Calculated properties

Crystal; System; Functional; Remark; Result
wurtzite GaN with 8.33% Yb on the cation sublattice; 0 GPa, one Ga44Yb4N48 quasirandom supercell, spatially uniform +P to −P switching through P6_3/mmc; DFT (LDA); not checked against measurements; "polarization switching barrier 407.7 meV per formula unit; energy of the switched state relative to the initial state, with the dopant sites unchanged 0.1 meV per formula unit; c-axis spontaneous polarization, half the polarization change on switching 130.7 μC/cm²"
wurtzite Al0.75Sc0.25N with 8.33% B on the cation sublattice; no applied stress, one quasirandom Al32Sc12B4N48 supercell, lowest-energy route found for polarity inversion of 48 f.u., path unconstrained; DFT-r2SCAN; not checked against measurements; polarization switching barrier 50.1 meV per formula unit
wurtzite Al0.75Sc0.25N with 8.33% Ga on the cation sublattice; no applied stress, one quasirandom Al32Sc12Ga4N48 supercell, lowest-energy route found for polarity inversion of 48 f.u., path unconstrained; DFT (LDA); not checked against measurements; polarization switching barrier 73.8 meV per formula unit
polar o-ZrO2 with 9.38% of the cations replaced by Ce; zero pressure, single Zr29Ce3O64 SQS realization, uniform (no nucleation or domain walls) switching via Pbcm with through-plane O displacement past the cations; r2SCAN+rVV10; not checked against measurements; "polarization switching barrier 129.2 meV per formula unit; energy of the switched state relative to the initial state, with the dopant sites unchanged -0.2 meV per formula unit; c-axis spontaneous polarization, half the polarization change on switching 69.7 μC/cm²"
vacancy-compensated Y-doped Pca2₁ Hf0.5Zr0.5O2, Y on 6.25% of cation sites and vacancies on 1.56% of O sites; (111) film, biaxial strain ε = -1%, one Hf15Zr15Y2O63 quasirandom cell, lowest-lying unconstrained +P to −P path found, 32 f.u.; DFT-r2SCAN; "not checked against measurements; its saddle is one of uniform reversal"; polarization switching barrier 43.1 meV per formula unit
polar orthorhombic (Pca21) ZrO2; (111) film at 0% biaxial strain, uniform polarization reversal with oxygen crossing the cation planes, through Pbcm; HSE06 on r2SCAN+rVV10 geometries; not checked against measurements; polarization switching barrier 166.5 meV per formula unit
polar orthorhombic (Pca21) HfO2 with Sc on 3.12% of the cation sites and F on 1.56% of the anion sites; stress-free, one quasi-random Hf31ScO63F cell, uniform polarization reversal with oxygen crossing the cation planes, through Pbcm; DFT-r2SCAN; not checked against measurements; "polarization switching barrier 176.3 meV per formula unit; energy of the switched state relative to the initial state, with the dopant sites unchanged 0.0 meV per formula unit; c-axis spontaneous polarization, half the polarization change on switching 68.3 μC/cm²"
polar orthorhombic (Pca21) HfO2 with Ce on 6.25% of the cation sites; (111) film at +1% biaxial strain, one quasi-random Hf30Ce2O64 cell, uniform polarization reversal through the tetragonal structure; DFT-r2SCAN; not checked against measurements; "polarization switching barrier 67.0 meV per formula unit; energy of the switched state relative to the initial state, with the dopant sites unchanged 0.4 meV per formula unit; c-axis spontaneous polarization, half the polarization change on switching 47.1 μC/cm²"
wurtzite GaN with 50% Gd on the cation sublattice; 0 GPa, one Ga24Gd24N48 quasirandom supercell, spatially uniform +P to −P switching through P6_3/mmc; r2SCAN+rVV10; not checked against measurements; "polarization switching barrier 172.3 meV per formula unit; energy of the switched state relative to the initial state, with the dopant sites unchanged 14.2 meV per formula unit"
polar orthorhombic (Pca21) HfO2 with Si on 3.12% of the cation sites and uncompensated vacancies on 1.56% of the O sites; stress-free, one quasi-random Hf31SiO63 cell, uniform polarization reversal with oxygen crossing the cation planes, through Pbcm; DFT-PBEsol; not checked against measurements; "polarization switching barrier 170.8 meV per formula unit; energy of the switched state relative to the initial state, with the dopant sites unchanged 6.0 meV per formula unit; c-axis spontaneous polarization, half the polarization change on switching 72.7 μC/cm²"
polar o-ZrO2 with 6.25% of the cations replaced by Sn; no applied stress, one quasirandom Zr30Sn2O64 supercell, lowest-energy route found for polarity inversion of 32 f.u., path unconstrained; HSE06 on r2SCAN+rVV10 geometries; "not checked against measurements; the saddle is unconfirmed"; polarization switching barrier 31.3 meV per formula unit
polar orthorhombic (Pca21) ZrO2 with Sn on 3.12% of the cation sites; stress-free, one quasi-random Zr31SnO64 cell, uniform polarization reversal with oxygen crossing the cation planes, through Pbcm; DFT (LDA); not checked against measurements; "polarization switching barrier 130.6 meV per formula unit; energy of the switched state relative to the initial state, with the dopant sites unchanged 0.1 meV per formula unit; c-axis spontaneous polarization, half the polarization change on switching 66.8 μC/cm²"
vacancy-compensated Cd-doped Pca2₁ ZrO2, Cd on 6.25% of cation sites and vacancies on 3.12% of O sites; zero pressure, single Zr30Cd2O62 SQS realization, uniform (no nucleation or domain walls) switching via Pbcm with through-plane O displacement past the cations; HSE06 on r2SCAN+rVV10 geometries; not checked against measurements; polarization switching barrier 154.3 meV per formula unit
wurtzite Al0.67Sc0.33N with 4.17% Ca on the cation sublattice and 4.17% O on the anion sublattice; no applied stress, one quasirandom Al30Sc16Ca2N46O2 supercell, lowest-energy route found for polarity inversion of 48 f.u., path unconstrained; DFT-PBEsol; not checked against measurements; polarization switching barrier 55.0 meV per formula unit
polar o-ZrO2 with 3.12% of the cations replaced by Ge; zero pressure, single Zr31GeO64 SQS realization, uniform (no nucleation or domain walls) switching via Pbcm with through-plane O displacement past the cations; DFT-PBEsol; not checked against measurements; "polarization switching barrier 137.7 meV per formula unit; energy of the switched state relative to the initial state, with the dopant sites unchanged 0.1 meV per formula unit; c-axis spontaneous polarization, half the polarization change on switching 70.7 μC/cm²"
wurtzite Al0.75Sc0.25N with 8.33% Y on the cation sublattice; (0001) film, biaxial strain ε = -1%, one Al32Sc12Y4N48 quasirandom cell, lowest-lying unconstrained +P to −P path found, 48 f.u.; HSE06 on r2SCAN+rVV10 geometries; not checked against measurements; polarization switching barrier 62.1 meV per formula unit
wurtzite GaN with 8.33% La on the cation sublattice; no applied stress, one quasirandom Ga44La4N48 supercell, lowest-energy route found for polarity inversion of 48 f.u., path unconstrained; DFT-PBEsol; not checked against measurements; polarization switching barrier 82.8 meV per formula unit
columnar-ordered Sc-substituted wurtzite GaN (Sc on 33.3% of cation sites, filled columns parallel to the c axis); Ga32Sc16N48 cell relaxed to zero stress, P reversal in 48 f.u., lowest-energy path obtained with no constraints imposed; DFT-r2SCAN; not checked against measurements; polarization switching barrier 86.9 meV per formula unit
wurtzite-structure ZnO containing 8.33 at.% lithium and 8.33 at.% indium relative to total cations; no applied stress, one quasirandom Zn40Li4In4O48 supercell, lowest-energy route found for polarity inversion of 48 f.u., path unconstrained; DFT-r2SCAN; not checked against measurements; polarization switching barrier 48.2 meV per formula unit
wurtzite Al0.67Sc0.33N with 16.7% La on the cation sublattice; (0001) film, biaxial strain ε = 0%, one Al24Sc16La8N48 quasirandom cell, lowest-lying unconstrained +P to −P path found, 48 f.u.; DFT-PBEsol; not checked against measurements; polarization switching barrier 32.4 meV per formula unit
vacancy-compensated Mg-doped Pca2₁ HfO2, Mg on 3.12% of cation sites and vacancies on 1.56% of O sites; (111) film, +1% biaxial strain, Hf31MgO63 SQS cell, homogeneous polarization switching via Pbcm with O crossing the cation planes; DFT-r2SCAN; not checked against measurements; "polarization switching barrier 176.3 meV per formula unit; energy of the switched state relative to the initial state, with the dopant sites unchanged -0.9 meV per formula unit; c-axis spontaneous polarization, half the polarization change on switching 69.6 μC/cm²"
vacancy-compensated Bi-doped Pca2₁ ZrO2, Bi on 12.5% of cation sites and vacancies on 3.12% of O sites; no applied stress, one quasirandom Zr28Bi4O62 supercell, lowest-energy route found for polarity inversion of 32 f.u., path unconstrained; r2SCAN+rVV10; not checked against measurements; polarization switching barrier 62.5 meV per formula unit
Gd/Ta co-substituted Pca2₁ HfO2 (Gd on 12.5% of cation sites, Ta on 12.5% of cation sites); no applied stress, one quasirandom Hf24Gd4Ta4O64 supercell, single-domain homogeneous reversal by way of the T phase (P4_2/nmc); HSE06 on r2SCAN+rVV10 geometries; not checked against measurements; polarization switching barrier 46.1 meV per formula unit
polar orthorhombic (Pca2_1) HfO2, Al on 6.25% of cation sites, compensating O vacancies on 1.56% of O sites, uncompensated O vacancies on 1.56% of O sites; zero pressure, single Hf30Al2O62 SQS realization, uniform (no nucleation or domain walls) switching via Pbcm with through-plane O displacement past the cations; DFT (LDA); not checked against measurements; "polarization switching barrier 151.9 meV per formula unit; energy of the switched state relative to the initial state, with the dopant sites unchanged 34.6 meV per formula unit; c-axis spontaneous polarization, half the polarization change on switching 69.6 μC/cm²"
vacancy-compensated Sc-doped Pca2₁ ZrO2, Sc on 12.5% of cation sites and vacancies on 3.12% of O sites; zero pressure, single Zr28Sc4O62 SQS realization, uniform (no nucleation or domain walls) switching via Pbcm with through-plane O displacement past the cations; DFT-PBEsol; "not checked against measurements; the polar phase is strongly distorted"; "polarization switching barrier 164.5 meV per formula unit; energy of the switched state relative to the initial state, with the dopant sites unchanged 12.8 meV per formula unit; c-axis spontaneous polarization, half the polarization change on switching 74.5 μC/cm²"
vacancy-compensated Ba-doped Pca2₁ HfO2, Ba on 3.12% of cation sites and vacancies on 1.56% of O sites; (001) film, -2% biaxial strain, Hf31BaO63 SQS cell, homogeneous polarization switching via the tetragonal phase; r2SCAN+rVV10; "not checked against measurements; the tetragonal structure is distorted"; "polarization switching barrier 101.9 meV per formula unit; energy of the switched state relative to the initial state, with the dopant sites unchanged 63.2 meV per formula unit; c-axis spontaneous polarization, half the polarization change on switching 53.8 μC/cm²"
wurtzite AlN with 33.3% Lu on the cation sublattice; (0001) film, biaxial strain ε = -1%, one Al32Lu16N48 quasirandom cell, lowest-lying unconstrained +P to −P path found, 48 f.u.; DFT (LDA); not checked against measurements; polarization switching barrier 56.6 meV per formula unit
polar o-Hf0.5Zr0.5O2 with 6.25% of the cations replaced by Ce; (001) film, -2% biaxial strain, Hf15Zr15Ce2O64 SQS cell, homogeneous polarization switching via the tetragonal phase; r2SCAN+rVV10; not checked against measurements; "polarization switching barrier 52.0 meV per formula unit; energy of the switched state relative to the initial state, with the dopant sites unchanged 2.8 meV per formula unit; c-axis spontaneous polarization, half the polarization change on switching 57.4 μC/cm²"
polar orthorhombic (Pca21) ZrO2 with Gd on 12.5% of the cation sites and Ta on 12.5% of the cation sites; stress-free, one quasi-random Zr24Gd4Ta4O64 cell, uniform polarization reversal with oxygen crossing the cation planes, through Pbcm; HSE06 on r2SCAN+rVV10 geometries; not checked against measurements; polarization switching barrier 146.4 meV per formula unit
Hf0.5Zr0.5O2 in space group Pca2₁ (No. 29); (111) film with εxx = εyy = -3% in the film plane, one Hf16Zr16O64 SQS supercell, homogeneous reversal, former spacer layers carrying the polarization afterwards and former polar layers acting as spacers; HSE06 on r2SCAN+rVV10 geometries; not checked against measurements; polarization switching barrier 20.5 meV per formula unit
wurtzite GaN with 16.7% Lu on the cation sublattice; (0001) film, biaxial strain ε = +1%, one Ga40Lu8N48 quasirandom cell, lowest-lying unconstrained +P to −P path found, 48 f.u.; DFT-PBEsol; not checked against measurements; polarization switching barrier 89.4 meV per formula unit
Ga/Nb co-substituted Pca2₁ ZrO2 (Ga on 6.25% of cation sites, Nb on 6.25% of cation sites); no applied stress, one quasirandom Zr28Ga2Nb2O64 supercell, lowest-energy route found for polarity inversion of 32 f.u., path unconstrained; DFT (LDA); not checked against measurements; polarization switching barrier 17.0 meV per formula unit